Computed values

clean TiN (100) facet, reaction RuCpEt(CO)2 → Ru(C5H5)Et(CO)* + CO* (RuCpEt(CO)2 = dicarbonyl(cyclopentadienyl)(ethyl)ruthenium) at a full inhibitor layer of butanethiol (bound by BuSH → C4H9S* + ½ H2; 5.6 per nm²), less one molecule per cell,, in-plane cell area 1.78 nm², pressure of the gas 10 Pa by transition-state theory on rev-vdW-DF2//r²SCAN+rVV10 (remark: not checked against measurements; a higher saddle may lie on the way; a spectator ligand has slipped on or left its metal; an unconfirmed saddle; its electronic state is in doubt; the inhibitors move aside, over an unknown barrier; the product can fall back, so it assumes a further step that takes 1 s; the reference layer relaxed to a lower form; with estimated vibrations) => lg(r<sub>net</sub> / s⁻¹) per site, competing pathways excluded, T = 150 °C -40.3, lg(r<sub>net</sub> / s⁻¹) per site, competing pathways excluded, T = 250 °C -35.8, lg(r<sub>net</sub> / s⁻¹) per site, competing pathways excluded, T = 350 °C -32.6
amorphous HfO2 with 6.7 OH per nm², reaction [C2H3O2]* + Hf(NO3)4 → NO3* + [C2H3O2]Hf(NO3)3* at a full inhibitor layer of acetic acid (bound by AcOH + OH* → C2H3O2* + H2O; 6.7 per nm²), less one molecule per cell,, 1.19 nm² cell, gas at 10 Pa by transition-state theory on optB88-vdW//r²SCAN+rVV10 (remark: not checked against measurements; from a constrained structure, not a true saddle; one patch of a glass that a learned potential made; the product can fall back, so it assumes a further step that takes 1 s; with estimated vibrations) => lg(r<sub>net</sub> / s⁻¹) per site, competing pathways excluded, T = 150 °C -11.0, lg(r<sub>net</sub> / s⁻¹) per site, competing pathways excluded, T = 250 °C -10.4, lg(r<sub>net</sub> / s⁻¹) per site, competing pathways excluded, T = 350 °C -11.3
bare W(110), reaction Hf(NMe2)4 → C8H23HfN4* + H* (by C-H scission; Hf(NMe2)4 = tetrakis(dimethylamido)hafnium) at a full inhibitor layer of benzoic acid (bound by PhCOOH → C7H5O2* + ½ H2; 2.0 per nm²), 1.48 nm² cell, gas at 10 Pa by transition-state theory on rev-vdW-DF2//r²SCAN+rVV10 (remark: not checked against measurements; assumes that the H is carried off; with estimated vibrations) => lg(r<sub>net</sub> / s⁻¹) per site, competing pathways excluded, T = 150 °C -7.0, lg(r<sub>net</sub> / s⁻¹) per site, competing pathways excluded, T = 250 °C -6.9, lg(r<sub>net</sub> / s⁻¹) per site, competing pathways excluded, T = 350 °C -6.9
clean (111) surface of copper, reaction Ru(EtCp)2 → C14H17Ru* + H* (by C-H scission; Ru(EtCp)2 = bis(ethylcyclopentadienyl)ruthenium) at a full inhibitor layer of 1,3-diisopropylimidazol-2-ylidene (bound by IiPr → IiPr*; 1.3 per nm²), in-plane cell area 1.48 nm², pressure of the gas 10 Pa by transition-state theory on rev-vdW-DF2//r²SCAN+rVV10 (remark: not checked against measurements; assumes that the H is carried off; with estimated vibrations) => lg(r<sub>net</sub> / s⁻¹) per site, competing pathways excluded, T = 150 °C -19.2, lg(r<sub>net</sub> / s⁻¹) per site, competing pathways excluded, T = 250 °C -15.7, lg(r<sub>net</sub> / s⁻¹) per site, competing pathways excluded, T = 350 °C -13.2
clean (0001) surface of ruthenium, reaction RuO4 → RuO4* (between the inhibitors) at a full inhibitor layer of 1-hexyne (bound by BuCCH → C6H9* + ½ H2; 6.3 per nm²), less one molecule per cell,, in-plane cell area 1.57 nm², pressure of the gas 10 Pa by transition-state theory on r²SCAN+rVV10 (remark: not checked against measurements; from a constrained structure, not a true saddle; the adsorbed precursor is ionized, so this holds only at about one per cell; the top may be a constrained point on the way into the layer; with estimated vibrations) => lg(r<sub>net</sub> / s⁻¹) per site, competing pathways excluded, T = 150 °C 4.3, lg(r<sub>net</sub> / s⁻¹) per site, competing pathways excluded, T = 250 °C 4.2, lg(r<sub>net</sub> / s⁻¹) per site, competing pathways excluded, T = 350 °C 4.1
amorphous SiO<sub>2</sub> surface with an OH density of 4.1 nm⁻², reaction O-[C5H10F3Si]* + HfCl4 → O-HfCl3* + [C5H10F3Si]Cl at a full inhibitor layer of (dimethylamino)dimethyl(3,3,3-trifluoropropyl)silane (bound by SiMe2(C2H4CF3)(NMe2) + H* → SiC5H10F3* + C2H7N; 2.1 per nm²), less one molecule per cell,, in-plane cell area 1.45 nm², pressure of the gas 10 Pa by transition-state theory on optB88-vdW//r²SCAN+rVV10 (remark: not checked against measurements; one patch of a glass that a learned potential made; the slab has a lower form; with estimated vibrations) => lg(r<sub>net</sub> / s⁻¹) per site, competing pathways excluded, T = 150 °C -3.9, lg(r<sub>net</sub> / s⁻¹) per site, competing pathways excluded, T = 250 °C -3.3, lg(r<sub>net</sub> / s⁻¹) per site, competing pathways excluded, T = 350 °C -2.9